Compound	Space group	System	Functional	E_surf [J m-2]
Ge5Si3S16	P1	(001) face	r²SCAN+rVV10	0.14